Computed values

Formula  Symmetry  Functional  Average volume per atom [Å^3/atom]
Y2Zn6Ge3  P-62m, #189  r²SCAN+rVV10  17.6